First-principles data

clean TiN(100), reaction [C6H5N]H* + MoO2(acac)2 → [C6H5N]MoO2(acac)* + Hacac (MoO2(acac)2 = bis(acetylacetonato)dioxomolybdenum) at a full inhibitor layer of aniline (bound by aniline → C6H6N* + ½ H2; 4.5 per nm²), less one molecule per cell,, supercell area of 1.78 nm²
functional: r2SCAN+rVV10
remark: its electronic state is in doubt
QTAIM charge of the reacting N atom at the transition state: -1.31 e
QTAIM charge of the reacting H atom at the transition state: 0.60 e
QTAIM charge of the reacting Mo atom at the transition state: 2.52 e
QTAIM charge of the reacting O atom at the transition state: -1.20 e